First-principles data

| compound | system | theory | N(E) within ~0.4 eV of EF [states/eV per atom] |
|---|---|---|---|
| D019 Ti3Sn | lead incorporated on the tin sublattice, 16.7% Pb doping | OFR2 | 1.207 |